Calculated properties

formula; case; functional; remark; result
RuCp2 adsorbed on bare TiN(111), ending in Ti; molecularly adsorbed at 1.08 per nm²; r²SCAN+rVV10; "partly dissociated, with a bond stretched by over 18%; may include a change of the slab's magnetic state; the slab's magnetism is unchecked; the slab's magnetism is probably much exaggerated; at best metastable, as a reacted form is lower in r2SCAN+rVV10"; "net QTAIM charge of the adsorbate -3.03 e; ΔΦ -1.35 eV; absolute value of the Hirshfeld magnetic moment on the adsorbate 0.14 Bohr magnetons"
formation of CH2CCHC* and adsorbed atomic carbon from CH2C(C)CHC* on ruthenium (0001) precovered with O at an areal density of 9.8 at./nm²; lateral cell area: 1.02 nm²; optB88-vdW//rev-vdW-DF2; "the same calculation in rev-vdW-DF2 missed its lab check on clean surfaces' barriers; the layer rearranges into a higher form than its reference, and a lower one may exist; the barrier may be too high, as the path starts above the reactants' lowest state"; "transition-state energy relative to the adsorbed reactant 2.03 eV; reverse E_a relative to isolated adsorbed products 0.93 eV"
amorphous Si3N4 with 4.3 NH2 and 4.3 NH per nm²; "reaction [CH3O3S]* + MoCl5 → Cl* + [CH3O3S]MoCl4 at a full inhibitor layer of methanesulfonic acid (bound by MeSO3H + NH2* → CH3SO3* + NH3; 3.4 per nm²), less one molecule per cell,, 1.16 nm² cell, gas at 10 Pa"; transition-state theory on HSE06-D3(BJ)//r²SCAN+rVV10; "not checked against measurements; from a constrained structure, not a true saddle; its edge-sharing tetrahedra may be unusually reactive; its electronic state is in doubt; one patch of a glass that a learned potential made; the slab has a lower form; with estimated vibrations"; "log10 of the net rate per site in s⁻¹ at 250 °C, for this reaction in the absence of competing ones -20.1; log10 of the net rate per site in s⁻¹ at 400 °C, for this reaction in the absence of competing ones -16.1; log10 of the net rate per site in s⁻¹ at 550 °C, for this reaction in the absence of competing ones -13.5"
clean Si(001)-(2×1); "reaction AsH3(g) → AsH2* + H* (dissociative adsorption; AsH2 goes to the Si atom and H to the Sn atom) at the two atoms of one dimer (bare Si and bare Sn), lateral cell area of 2.36 nm²"; rev-vdW-DF2//r²SCAN+rVV10; "r2SCAN+rVV10 missed its lab check on barriers; a lower path may exist"; "surface reaction barrier from the adsorbed reactant, E_act 0.92 eV; transition-state energy relative to the separated reactants -0.05 eV; reverse reaction barrier 1.38 eV"
AsH3 on AlN(0001) with the top Al atoms 75% NH2- and 25% NH3-covered; molecularly adsorbed at 1.00 per nm²; HSE06-D3//r²SCAN+rVV10; "not checked against measurements; the slab has an unscreened polarization field"; adsorption energy (negative if bound) -0.29 eV
elementary step CH3C(CH2)NC(CH3)NC(CH2)CH2* + O* → CH3C(CH)NC(CH3)NC(CH2)CH2* + OH* on Cu(111); -; rev-vdW-DF2; this method missed its lab check; energy barrier measured from the isolated adsorbed reactants 0.73 eV
V_Si near the interface of a pseudomorphic Si0.5Ge0.5 epilayer on Si(001); 3.4 Å into Si from interface 1, 4-fold Si-coordinated site; HISS; "one site in one model; the defect moves or rebonds away from this site; the same calculation in HSE06 missed its lab check"; "ε(0/-1) − E_VBM, Si0.5Ge0.5 0.37 eV; ε(-1/-2) − E_VBM, Si0.5Ge0.5 0.63 eV"
(0001) surface of fluorinated α-Al2O3, 10.2 F atoms/nm²; reaction Al* + F* + H2(g) → AlH* + HF(g) at a top Al atom (originally bonded to 3 F and 3 O), for a reconstructed variant of the surface, lateral cell area 1.37 nm²; ωB97M-V//r²SCAN+rVV10; "not checked against measurements; a state may be metastable; the starting site has a lower form; the surface has many rebuilt forms, and lower ones may exist"; energy of reaction for ligand uptake 1.75 eV
hydroxylated (-111) surface of monoclinic ZrO2, with 4.5 bridging OH groups per nm²; "tetrakis(dimethylamido)zirconium adsorbed on a full inhibitor layer of bis(dimethylamino)dimethylsilane (bound by SiMe2(NMe2)2 + H* → SiC4H12N* + C2H7N; 2.3 per nm²), less one molecule per cell,, slab cell with a surface area of 1.33 nm²"; transition-state theory on ωB97M-V//r²SCAN+rVV10; "not checked against measurements; with estimated vibrations"; "k_B T² d ln k_des/dT for molecular desorption at 250 °C 2.27 eV; log10[k_des,mol (s⁻¹)] at 150 °C -1.8; log10[k_des,mol (s⁻¹)] at 250 °C 3.4; log10[k_des,mol (s⁻¹)] at 350 °C 6.9"
near-interfacial (V_O + N) defect in the a-Al2O3/bixbyite In2O3(001) heterostructure; a-Al2O3 side of interface 1, d = 5.2 Å; hybrid DFT (HSE06); "one site in one model; a nearby site is lower; a lower state of another sort isn't counted; a lower structure may be missing; includes a wider rearrangement of the stack; not checked against measurements"; binding energy of N relative to a free N atom (positive if bound), charge state +2 before and after binding 5.05 eV
an isolated pair of neutral Si and P atoms; lowest electronic state found, spin-unrestricted; scalar-relativistic r²SCAN; -; "twice the total spin projection (2S_z) at 1 Å 1; twice the total spin projection (2S_z) at 1.1 Å 1; twice the total spin projection (2S_z) at 1.2 Å 1; twice the total spin projection (2S_z) at 1.3 Å 1; twice the total spin projection (2S_z) at 1.4 Å 1; twice the total spin projection (2S_z) at 1.5 Å 1"
amorphous TiO2 with 4.1×10¹⁴ OH/cm²; "HfCl4 adsorbed on a full inhibitor layer of aniline (bound by aniline + OH* → C6H6N* + H2O; 2.7 per nm²), less one molecule per cell,, slab cell with a surface area of 1.46 nm²"; r²SCAN+rVV10; one patch of a glass that a learned potential made; "shortest distance from the molecule's Cl to the surface's Ti 2.58 Å; smallest separation between an Hf atom of the molecule and an N atom of an inhibitor 2.30 Å; shortest distance from the molecule's Hf to the surface's O 2.15 Å; h(Hf) of the precursor above the uppermost heavy atom of the unperturbed layer -2.5 Å; adsorbate net charge from Bader analysis -0.10 e"
ZrO2:(In,Nb) in the polar Pca2₁ phase, on 3.12% and 3.12% of cation sites respectively; zero pressure, one Zr30InNbO64 SQS; r²SCAN+rVV10; -; "mean BEC of In 3.74 e; mean BEC of Zr 5.38 e; mean BEC of Nb 6.27 e; mean BEC of O -2.68 e"
W (110), bare; "reaction Hf(NMe2)4 → Hf(NMe2)3* + NMe2* (Hf(NMe2)4 = tetrakis(dimethylamido)hafnium) at a full inhibitor layer of pyridine (bound by pyridine → C5H4N* + ½ H2; 4.7 per nm²), less one molecule per cell,, slab cell with a surface area of 1.48 nm²"; r²SCAN+rVV10; "not checked against measurements; the inhibitors move aside, over an unknown barrier"; "transition-state energy relative to the separated reactants 1.47 eV; E_TS − E_IS, with the adsorbed state as initial state (IS) 2.62 eV; change in transition-state energy on inhibition, inhibited minus uninhibited, most favourable site on each surface 5.05 eV; reaction energy with the products still adsorbed, referenced to the separated reactants 0.17 eV"
gaseous AlCl2(OH)⁻; doublet, anion of: dichloro(hydroxo)aluminium; ωB97X-D3(BJ); -; "center-to-ligand d_min(Al–Cl) 2.205 Å; max. central atom-ligand distance d(Al-Cl) 2.224 Å; Al–O interatomic distance 1.754 Å; bond angle ∠(Cl–Al–Cl) 108 °; smallest chlorine–aluminum–oxygen angle 106 °; widest Cl–Al–O angle 110 °"
gaseous AlMe(iPr); name: isopropyl(methyl)aluminium; ωB97M-V//ωB97X-D3(BJ); -; adiabatic ionisation potential (AIP) 5.90 eV
TS of the oxidative addition RhCl(CO)(g) + NH3(g) → RhH(NH2)Cl(CO)(g); S = 1 pathway; ωB97X-D3(BJ); -; "d(N–H) of the breaking bond 1.57 Å; N-H Mayer bond order (breaking bond) 0.38; interatomic distance R(Rh-N) of the incipient bond 2.02 Å; Rh–N Mayer bond order (forming bond) 0.59; interatomic distance R(Rh-H) of the incipient bond 1.63 Å; Rh–H Mayer bond order (forming bond) 0.58"
adsorbed NH2 on Al-terminated Al3Ta(110); -; rev-vdW-DF2; -; "d_min(N–Al), adsorbate N to surface Al 1.99 Å; N–H bond length in the adsorbate 1.03 Å"
exit-channel complex of the gas-phase TiCl4 + AlH(CH3)2 → TiHCl3 + Al(CH3)2Cl ligand exchange; S = 0; ωB97X-D3(BJ); -; "titanium–chlorine distance for the bond that the reaction cleaves 2.41 Å; Mayer bond order of the Ti–Cl bond broken in the reaction 0.66; aluminum–hydrogen distance for the bond that the reaction cleaves 4.32 Å; Mayer bond order of the Al–H bond broken in the reaction 0.00; Ti–H distance (bond formed in the reaction) 1.63 Å; Ti–H Mayer BO (bond made in the reaction) 0.96"
tetragonal ZrO2 (P42/nmc) with cation sites 6.25% occupied by Y and O sites 1.56% vacant for compensation and 3.12% vacant uncompensated; zero pressure, one Zr30Y2O61 SQS; DFT (LDA); not checked against measurements; calculated bandgap (counting any defect levels) 0.96 eV
ZrO2 (polar orthorhombic, Pca2_1) co-doped with La on 6.25% and Y on 6.25% of cation sites, with charge-compensating vacancies on 3.12% of the O sublattice; zero pressure, one Zr28La2Y2O62 SQS; r²SCAN+rVV10; "not checked against measurements; the polar phase is strongly distorted"; average high-frequency dielectric constant ε_∞ 4.90
gas-phase dissociative ionization e⁻ + TiCl3(NMe2) → TiCl3⁺ + NMe2 + 2 e⁻; -; B2GP-PLYP-D3(BJ)//ωB97X-D3(BJ); not checked against measurements; minimum energy thermochemically required for the reaction at 0 K 12.15 eV
gas-phase dissociative ionization e⁻ + AlCl3(NHMe2) → AlCl3 + HNMe2⁺ + 2 e⁻; -; B2GP-PLYP-D3(BJ)//ωB97X-D3(BJ); not checked against measurements; minimum energy thermochemically required for the reaction at 0 K 10.07 eV
Hf on Mo's site beside an adatom of H in free-standing monolayer 2H-MoS2; -; hybrid DFT (HSE06); "the same atoms are lower as another defect; a lower bound, as the guest's own compounds aren't counted; not checked against measurements"; "neutral defect formation energy under Mo-rich conditions, with Hf referenced to hcp Hf and H to H2 gas -0.01 eV; neutral defect formation energy under S-rich conditions, with Hf referenced to hcp Hf and H to H2 gas -2.93 eV"
Si4O5N2 layer on the (001) surface of silicon; "Si atom (bonded to 1 H at 1.48 Å, 1 O at 1.76 Å and 2 Si at 2.30 to 2.39 Å; bonded to the added H; 1.8 Å into the Si from the interface) at interstitial H (charge +1; 0.9 Å into the Si from the interface) in a stack"; r²SCAN ΔSCF on HSE06 geometries; "atoms' shifts narrowly missed their lab check; one small model of the interface; the frozen core made Si's shifts 12% too large in test molecules"; Si 2p core-level shift relative to the same atom in the defect-free structure 0.79 eV
one added water molecule (whole or as two hydroxyls) in amorphous In-Zn oxide (In:Zn = 2:1); at a site beside a void where it rests at charge 0 as two hydroxyls, with O bonded to In at 2.20 Å, In at 2.31 Å, In at 2.40 Å, and O bonded to Zn at 2.02 Å, In at 2.26 Å; DD-PBE0; "a learned potential made the glass; not checked against measurements, and a related check on crystals missed; one site in one model"; reaction energy for dissociation of the molecule into two hydroxyls -0.32 eV
baddeleyite-type hafnium oxide; Si-O pair (Si_{Hf}–O_{i}), charge 0, on the O site with 4 Hf at 2.14 to 2.25 Å, atom: Si with 5 O at 1.68 to 1.83 Å, part of the defect; DFT (r2SCAN); -; net Bader charge on Si in the ground state 3.18 e
[Au(CH4N2S)2]⁺ dissolved in water; "linear, singlet, ligand bound by 2 S; ligand, in any protonation state: thiourea"; ωB97M-V/SMD//B3LYP-D4 with no outer waters; -; "IAO charge on Au 0.35 e; mean intrinsic atomic orbital charge per thiourea ligand 0.33 e; q_IAO(most positive H) 0.363 e"
zinc blende gallium arsenide; N interstitial defect (N_{i}), charge -1, atom: Ga with 1 N at 1.91 Å and 4 As at 2.42 to 2.69 Å, 1.9 Å from the defect; PBEsol ΔSCF on r²SCAN geometries; "such values missed their lab check, which had only other elements; one k-point can split like atoms by about 0.3 eV"; ΔE_B(Ga 2p) relative to the perfect crystal -0.47 eV
bare (110)-oriented molybdenum surface; "surface Mo atom (bonded to 10 Mo, and to N of the adsorbate; level with the adsorbate-free surface's top heavy atom) beside reacted trisilylamine (split into H7NSi3 (on Mo) and 2 × H (on Mo)), surface coverage 0.89 nm⁻²"; r²SCAN ΔSCF on r²SCAN+rVV10 geometries; "its lab check passed, but had no case like this; other products may be lower"; "Mo 3d5/2 BE (vs. E_F, one-point calibration to experiment) 227.79 eV; Mo 3d5/2 core-level shift with respect to the substrate line -0.11 eV; Mo 3d5/2 CLS in the initial-state approximation, relative to the substrate peak 0.01 eV; core-hole screening contribution to the Mo 3d5/2 BE shift relative to the substrate signal -0.12 eV"
reaction of [Sn(NH3)(H2O)5]²⁺ with NH3 in water to give [Sn(NH3)2(H2O)2]²⁺ and 3 H2O; -; ωB97M-V/SMD//B3LYP-D4 with no outer waters; "this method missed its lab check; the method's mean absolute error on like measurements is 8.1 log units"; "log₁₀ K_bind (25 °C) 7.1; ΔG°_rxn(25 °C) -40.7 kJ/mol"
conversion of surface-bound cyclo[CH(O)CHCH2CHCHCH] to cyclo[CH(O)CHCHCHCHCH] by O adatoms, with OH* as co-product, on Ir(111); -; optB88-vdW//rev-vdW-DF2; not checked against measurements; ΔE_r (each adsorbed species calculated separately) 0.02 eV